The (110) surface of Y4CoPd (space group C2/c) (12.7 Å film) was studied in r2SCAN+rVV10, where its surface energy equals 1.08 J/m².
Within DFT (r2SCAN), a (010)-oriented surface of ordered Cd<sub>0.2</sub>Hg<sub>0.8</sub>Se<sub>0.2</sub>Te<sub>0.8</sub> (space group Imm2, orthorhombic) (4.6-Å-thick slab) is found to have a surface energy of 0.15 J/m².
The (100) surface of AgZnPO4 (space group I-4) (5.1 Å film) was studied in hybrid DFT (HSE06), where its surface energy equals 0.53 J/m².
A (100)-oriented surface of AlB<sub>2</sub>P<sub>2</sub>As (space group C2, monoclinic) (5.1-Å-thick slab) was studied in DFT-PBEsol, where its surface energy equals 1.34 J/m².
A (101)-oriented surface of Ca<sub>4</sub>AlSn<sub>3</sub> (space group I4/mcm, tetragonal) (8.0-Å-thick slab) was studied in hybrid DFT (HSE06) (remark: doubtful: it includes the strain energy of another functional's geometry), where its surface energy equals 0.84 J/m².
Within DFT (r2SCAN), the (001) surface of HfIn2 (space group I41/amd) (13.4 Å film) is found to have a surface energy of 1.21 J/m².
The (110) surface of Zr5RhZn4 (space group P4/mmm) (9.4 Å film) was studied in BEEF-vdW (remark: doubtful: it includes the strain energy of another functional's geometry), where its surface energy equals 1.69 J/m².
Within PET-OMAD-S (machine-learned potential), the (110) surface of ScPd5Zn4 (space group P4/mmm) (4.5 Å film) is found to have a surface energy of 1.19 J/m².
The (100) surface of Zr3Al2 (space group P42/mnm) (15.2 Å film) was studied in EAM (force field), where its surface energy equals 1.19 J/m².
Within PET-OMAD-S (machine-learned potential), the (100) surface of TaW6 (space group I4/mmm) (7.9 Å film) is found to have a surface energy of 4.13 J/m².
A (100)-oriented surface of VRh (space group Cmmm, orthorhombic) (14.4-Å-thick slab) was studied in PET-OMat-S (machine-learned potential), where its surface energy equals 2.60 J/m².
A (101)-oriented surface of D1a WNi<sub>4</sub> (11.9-Å-thick slab) was studied in hybrid DFT (HSE06) (remark: doubtful: it includes the strain energy of another functional's geometry), where its surface energy equals 2.94 J/m².